First-principles data

r2SCAN meta-GGA predicts that GaInMgSc (Pmmm) has a shear modulus of 51.9 GPa, a Young's modulus of 124 GPa, a Poisson ratio of 0.20, a density of 5.29 g/cm³, a hydrostatic bulk modulus of 68.3 GPa and a universal anisotropy index of 0.08.
r²SCAN+rVV10 predicts that PdSrTe (P6₃/mmc) has a shear modulus of 28.8 GPa, a Young's modulus of 74.7 GPa, a Poisson ratio of 0.30, a density of 6.82 g/cm³, a hydrostatic bulk modulus of 57.1 GPa and a universal anisotropy index of 0.40.